Simulation summary

usovite-type Ba2CaMnV2F14 / r2SCAN+U shifted to the HSE06 gap / index of refraction at 589 nm for light polarized 18° from the c-axis: 1.54 / n_b(589 nm): 1.55 / refractive index at 589 nm in a direction 20° from the a axis: 1.56